DFT results

MgCd4STe4 (I-4m2, tetragonal)
functional: r2SCAN
elastic constant C13: 37.33 GPa
elastic constant C33: 52.36 GPa
elastic constant C44: 19.90 GPa
Poisson's ratio (Hill average): 0.350
longitudinal speed of sound in a polycrystal: 3.481 km/s
transverse speed of sound in a polycrystal: 1.671 km/s

Ag2CuIn9 (C2/m, monoclinic)
functional: PBEsol
lattice constant a: 16.97 Å
lattice constant b: 6.548 Å
lattice constant c: 4.907 Å
density: 8.001 g/cm³
mean distance to the nearest neighbour: 2.850 Å
β of the conventional cell: 92.11 °